Simulation summary

GeSn8C (space group R3m), under an applied pressure of 1 GPa
functional: r2SCAN
change in cell volume: -1.948 %

Hf2Mn3Ga (space group R-3m), under an applied pressure of 20 GPa
functional: r2SCAN
change in cell volume: -8.182 %

Ba5V5O14 (space group P-3m1), under an applied pressure of 4 GPa
functional: r2SCAN
change in cell volume: -3.497 %

Mn2S3 (space group R-3c), under an applied pressure of 1.5 GPa
functional: PBEsol
change in cell volume: -1.498 %

Sn7Si2C3 (space group P3m1), under an applied pressure of 6 GPa
functional: r2SCAN
change in cell volume: -9.011 %

ordered TiS1.5Te0.5 (space group P3m1), under an applied pressure of 4 GPa
functional: r2SCAN+D3(BJ)
change in cell volume: -8.094 %

Ti6Al2O (space group P-3m1), under an applied pressure of 3 GPa
functional: r2SCAN
change in cell volume: -2.032 %

BiOF (space group R-3m), under an applied pressure of 9 GPa
functional: HSE06
change in cell volume: -8.229 %

Ru2B3 (space group P63/mmc), at 5 GPa
functional: r2SCAN
change in cell volume: -1.551 %

TiO2 (space group P63/mmc), under an applied pressure of 2 GPa
functional: PBEsol
change in cell volume: -1.990 %

1T-Nb2CS2, under an applied pressure of 1 GPa
functional: r2SCAN+D3(BJ)
change in cell volume: -1.408 %

Eu2Rh2Al8SiGe3 (space group I4mm), under an applied pressure of 4 GPa
functional: PBEsol
change in cell volume: -3.798 %

Ni5Co2Sn (space group I4/mmm), at 5 GPa
functional: PBEsol
change in cell volume: -2.290 %

Ag6AsPS6 (space group R3), at 1.5 GPa
functional: r2SCAN
change in cell volume: -4.194 %

NaPdAu3C6N6 (space group P312), at 4 GPa
functional: r2SCAN
change in cell volume: -10.82 %

Sn3Ge2Si3 (space group P3m1), at 2 GPa
functional: r2SCAN
change in cell volume: -2.990 %

Bi3Se4 (space group R-3m), under an applied pressure of 1.5 GPa
functional: r2SCAN+D3(BJ)
change in cell volume: -3.925 %

CS14 (space group R-3m), under an applied pressure of 1.5 GPa
functional: HSE06+D3
change in cell volume: -14.07 %

Ga3AlTeSe3 (space group P3m1), under an applied pressure of 1 GPa
functional: HSE06+D3
change in cell volume: -4.120 %

MgCuZn2O4 (space group I-42m), under an applied pressure of 6 GPa
functional: r2SCAN
change in cell volume: -3.856 %

In4Al2N3As3 (space group P3m1), under an applied pressure of 1.5 GPa
functional: r2SCAN
change in cell volume: -1.686 %

Ta2Sn2S7Se (space group P3m1), at 1 GPa
functional: r2SCAN+D3(BJ)
change in cell volume: -2.749 %

InScPt2Ga2 (space group P-3m1), under an applied pressure of 7.5 GPa
functional: r2SCAN
change in cell volume: -5.598 %

TiMoSi6C8 (space group R3m), under an applied pressure of 15 GPa
functional: r2SCAN
change in cell volume: -5.972 %

Ca2ZrS2Se2 (space group I4/mmm), under an applied pressure of 2 GPa
functional: r2SCAN
change in cell volume: -3.027 %

FePdPt2Ni4 (space group P-4m2), at 12 GPa
functional: PBEsol
change in cell volume: -4.547 %

FeRhPdMn (space group I-4m2), under an applied pressure of 3 GPa
functional: PBEsol
change in cell volume: -1.597 %

NiZrGeAs (space group P4/nmm), under an applied pressure of 8 GPa
functional: PBEsol
change in cell volume: -4.907 %

W3S2Se2Te2 (space group P3m1), under an applied pressure of 1 GPa
functional: HSE06+D3
change in cell volume: -2.508 %

Cd3Zn2Se3Te2 (space group R3m), under an applied pressure of 1 GPa
functional: r2SCAN
change in cell volume: -1.460 %

Ti4N3 (space group I4/mmm), under an applied pressure of 5 GPa
functional: r2SCAN
change in cell volume: -1.948 %

IrAlO4 (space group I41md), under an applied pressure of 5 GPa
functional: r2SCAN
change in cell volume: -1.843 %